1. ordered Cd0.5Zn0.5CoF4 (Cmmm), calculated at 300 K: r²SCAN+U lattice thermal conductivity (a) 3.5 W/(m K), lattice thermal conductivity (b) 3.7 W/(m K), lattice thermal conductivity (c) 5.2 W/(m K)
2. Mn2CoGe (Imm2), at 300 K: r2SCAN meta-GGA (remark: metallic, and in good metals electrons carry most of the heat; the lattice part leaves out scattering by electrons, so may be too high) lattice thermal conductivity (a) 7.1 W/(m K), lattice thermal conductivity (b) 6.9 W/(m K), lattice thermal conductivity (c) 5.3 W/(m K)
3. MgNi2O3 (Immm), calculated at 600 K: r²SCAN+U lattice thermal conductivity (a) 16 W/(m K), lattice thermal conductivity (b) 15 W/(m K), lattice thermal conductivity (c) 14 W/(m K)
4. YWN3 (P2_1/m), calculated at 600 K: r2SCAN meta-GGA lattice thermal conductivity (a) 3.1 W/(m K), lattice thermal conductivity (b) 6.5 W/(m K), lattice thermal conductivity (c) 3.7 W/(m K)
5. Ga4Al2O9 (P-3c1), calculated at 600 K: r2SCAN meta-GGA lattice thermal conductivity 6.0 W/(m K), isotopically pure lattice thermal conductivity 6.0 W/(m K), lattice thermal conductivity in 100 nm grains 4.4 W/(m K), lattice thermal diffusivity 1.5 mm²/s, isochoric heat capacity 4.06 MJ/(m³ K), heat capacity weighted anharmonic linewidth percent of frequency 3.5
6. SnSi2As4 (P-42m), at 300 K: r2SCAN meta-GGA lattice thermal conductivity 12 W/(m K), isotopically pure lattice thermal conductivity 13 W/(m K), lattice thermal conductivity in 100 nm grains 6.5 W/(m K), lattice thermal diffusivity 7.8 mm²/s, isochoric heat capacity 1.58 MJ/(m³ K), heat capacity weighted anharmonic linewidth percent of frequency 0.56
7. K2BaTa2O7 (I4/mmm), calculated at 600 K: r2SCAN meta-GGA lattice thermal conductivity (a) 3.8 W/(m K), lattice thermal conductivity (b) 3.8 W/(m K), lattice thermal conductivity (c) 1.6 W/(m K)
8. AgCdInS3 (Cm), calculated at 300 K: r²SCAN+rVV10 lattice thermal conductivity (a) 0.92 W/(m K), lattice thermal conductivity (b) 1.4 W/(m K), lattice thermal conductivity (c) 0.90 W/(m K)
9. CuNi3O4 (Cmmm), at 300 K: r²SCAN+U lattice thermal conductivity (a) 18 W/(m K), lattice thermal conductivity (b) 11 W/(m K), lattice thermal conductivity (c) 21 W/(m K)
10. CaTi2O5 (Pbam), calculated at 600 K: r2SCAN meta-GGA lattice thermal conductivity 2.3 W/(m K), isotopically pure lattice thermal conductivity 2.3 W/(m K), lattice thermal conductivity in 100 nm grains 2.1 W/(m K), lattice thermal diffusivity 0.70 mm²/s, isochoric heat capacity 3.24 MJ/(m³ K), heat capacity weighted anharmonic linewidth percent of frequency 7.6
11. Bi2MnSe4 (C2/m), calculated at 300 K: r²SCAN+rVV10 lattice thermal conductivity (a) 0.96 W/(m K), lattice thermal conductivity (b) 1.6 W/(m K), lattice thermal conductivity (c) 0.60 W/(m K)
12. SrGe(BO3)2 (R-3), at 300 K: r2SCAN meta-GGA lattice thermal conductivity (a) 11 W/(m K), lattice thermal conductivity (b) 11 W/(m K), lattice thermal conductivity (c) 6.6 W/(m K)
13. cubic Laves phase TaCo2, calculated at 300 K: r2SCAN meta-GGA (remark: metallic, and in good metals electrons carry most of the heat; the lattice part leaves out scattering by electrons, so may be too high) lattice thermal conductivity 15 W/(m K), isotopically pure lattice thermal conductivity 15 W/(m K), lattice thermal conductivity in 100 nm grains 11 W/(m K), lattice thermal diffusivity 5.2 mm²/s, isochoric heat capacity 3.00 MJ/(m³ K), heat capacity weighted anharmonic linewidth percent of frequency 0.49
14. CaAl2SiO6 (Cc), calculated at 300 K: r2SCAN meta-GGA lattice thermal conductivity 8.3 W/(m K), isotopically pure lattice thermal conductivity 8.3 W/(m K), lattice thermal conductivity in 100 nm grains 5.6 W/(m K), lattice thermal diffusivity 3.2 mm²/s, isochoric heat capacity 2.60 MJ/(m³ K), heat capacity weighted anharmonic linewidth percent of frequency 1.3
15. SrY2Si3O10 (P-1), calculated at 300 K: r2SCAN meta-GGA lattice thermal conductivity 3.1 W/(m K), isotopically pure lattice thermal conductivity 3.1 W/(m K), lattice thermal conductivity in 100 nm grains 2.4 W/(m K), lattice thermal diffusivity 1.4 mm²/s, isochoric heat capacity 2.22 MJ/(m³ K), heat capacity weighted anharmonic linewidth percent of frequency 1.9
16. Ru2O5 (C2/m), at 300 K: r2SCAN meta-GGA lattice thermal conductivity (a) 27 W/(m K), lattice thermal conductivity (b) 37 W/(m K), lattice thermal conductivity (c) 36 W/(m K)
17. ZnMnAlS4 (Imma), at 300 K: r2SCAN meta-GGA (remark: metallic, and in good metals electrons carry most of the heat; the lattice part leaves out scattering by electrons, so may be too high) lattice thermal conductivity (a) 7.3 W/(m K), lattice thermal conductivity (b) 7.6 W/(m K), lattice thermal conductivity (c) 8.1 W/(m K)
18. 2H delafossite CuInO2, calculated at 600 K: r2SCAN meta-GGA lattice thermal conductivity (a) 11 W/(m K), lattice thermal conductivity (b) 11 W/(m K), lattice thermal conductivity (c) 18 W/(m K)
19. TmP5 (P2_1/m), calculated at 600 K: r2SCAN meta-GGA lattice thermal conductivity 3.7 W/(m K), isotopically pure lattice thermal conductivity 3.7 W/(m K), lattice thermal conductivity in 100 nm grains 2.4 W/(m K), lattice thermal diffusivity 1.8 mm²/s, isochoric heat capacity 1.99 MJ/(m³ K), heat capacity weighted anharmonic linewidth percent of frequency 2.2
20. GeSiTe3 (P-31m), calculated at 300 K: r²SCAN+rVV10 (remark: metallic, and in good metals electrons carry most of the heat; the lattice part leaves out scattering by electrons, so may be too high) lattice thermal conductivity (a) 3.0 W/(m K), lattice thermal conductivity (b) 3.0 W/(m K), lattice thermal conductivity (c) 1.0 W/(m K)
21. Eu3(BO3)2 (C2/c), calculated at 600 K: r2SCAN meta-GGA lattice thermal conductivity (a) 1.5 W/(m K), lattice thermal conductivity (b) 1.5 W/(m K), lattice thermal conductivity (c) 1.4 W/(m K)
22. ordered Mg0.75Cd0.25O (Cmmm), calculated at 300 K: r2SCAN meta-GGA lattice thermal conductivity 8.8 W/(m K), isotopically pure lattice thermal conductivity 9.1 W/(m K), lattice thermal conductivity in 100 nm grains 6.1 W/(m K), lattice thermal diffusivity 2.8 mm²/s, isochoric heat capacity 3.18 MJ/(m³ K), heat capacity weighted anharmonic linewidth percent of frequency 2.2
23. Sr5Mn5O13 (P4/m), calculated at 600 K: r²SCAN+U lattice thermal conductivity 2.4 W/(m K), isotopically pure lattice thermal conductivity 2.4 W/(m K), lattice thermal conductivity in 100 nm grains 2.1 W/(m K), lattice thermal diffusivity 0.75 mm²/s, isochoric heat capacity 3.17 MJ/(m³ K), heat capacity weighted anharmonic linewidth percent of frequency 5.2
24. alpha-Fe6Ga5, calculated at 300 K: r2SCAN meta-GGA (remark: metallic, and in good metals electrons carry most of the heat; the lattice part leaves out scattering by electrons, so may be too high) lattice thermal conductivity 2.3 W/(m K), isotopically pure lattice thermal conductivity 2.3 W/(m K), lattice thermal conductivity in 100 nm grains 1.9 W/(m K), lattice thermal diffusivity 0.78 mm²/s, isochoric heat capacity 2.94 MJ/(m³ K), heat capacity weighted anharmonic linewidth percent of frequency 2.3
25. CaPd(BO3)2 (R-3), calculated at 600 K: r2SCAN meta-GGA lattice thermal conductivity 6.8 W/(m K), isotopically pure lattice thermal conductivity 6.9 W/(m K), lattice thermal conductivity in 100 nm grains 5.1 W/(m K), lattice thermal diffusivity 2.1 mm²/s, isochoric heat capacity 3.32 MJ/(m³ K), heat capacity weighted anharmonic linewidth percent of frequency 2.2
26. BaAs2O6 (P6_3/mcm), calculated at 600 K: r2SCAN meta-GGA lattice thermal conductivity (a) 7.7 W/(m K), lattice thermal conductivity (b) 7.7 W/(m K), lattice thermal conductivity (c) 3.2 W/(m K)
27. BiPdSbO6 (P312), calculated at 600 K: r2SCAN meta-GGA lattice thermal conductivity (a) 3.8 W/(m K), lattice thermal conductivity (b) 3.8 W/(m K), lattice thermal conductivity (c) 2.9 W/(m K)
28. FePS (P2_1/c), calculated at 600 K: r2SCAN meta-GGA lattice thermal conductivity (a) 28 W/(m K), lattice thermal conductivity (b) 29 W/(m K), lattice thermal conductivity (c) 30 W/(m K)
29. In2GaVO6 (R3), calculated at 600 K: r²SCAN+U lattice thermal conductivity 3.5 W/(m K), isotopically pure lattice thermal conductivity 3.5 W/(m K), lattice thermal conductivity in 100 nm grains 2.9 W/(m K), lattice thermal diffusivity 1.0 mm²/s, isochoric heat capacity 3.46 MJ/(m³ K), heat capacity weighted anharmonic linewidth percent of frequency 5.4
30. Y2AgZnAs2O2 (P-4m2), at 300 K: r2SCAN meta-GGA (remark: metallic, and in good metals electrons carry most of the heat; the lattice part leaves out scattering by electrons, so may be too high) lattice thermal conductivity 2.1 W/(m K), isotopically pure lattice thermal conductivity 2.1 W/(m K), lattice thermal conductivity in 100 nm grains 1.8 W/(m K), lattice thermal diffusivity 1.0 mm²/s, isochoric heat capacity 2.10 MJ/(m³ K), heat capacity weighted anharmonic linewidth percent of frequency 5.7
31. Mn2PdO6 (P-31m), at 600 K: r²SCAN+U+rVV10 lattice thermal conductivity 40 W/(m K), isotopically pure lattice thermal conductivity 41 W/(m K), lattice thermal conductivity in 100 nm grains 25 W/(m K), lattice thermal diffusivity 12 mm²/s, isochoric heat capacity 3.49 MJ/(m³ K), heat capacity weighted anharmonic linewidth percent of frequency 0.74
32. CoS (C2/m), calculated at 300 K: r²SCAN+rVV10 lattice thermal conductivity 7.7 W/(m K), isotopically pure lattice thermal conductivity 7.7 W/(m K), lattice thermal conductivity in 100 nm grains 5.4 W/(m K), lattice thermal diffusivity 3.5 mm²/s, isochoric heat capacity 2.22 MJ/(m³ K), heat capacity weighted anharmonic linewidth percent of frequency 1.8